crystal, space group, system, theory, remark, result
YVS6, -, "free-standing 2D crystal, +4.8% equibiaxial in-plane strain", r2SCAN+rVV10, doubtful, work function 6.4 eV
Ca5Ni17Ge8, #38, -, PBE, -, largest spin moment on one atom 0.000 μB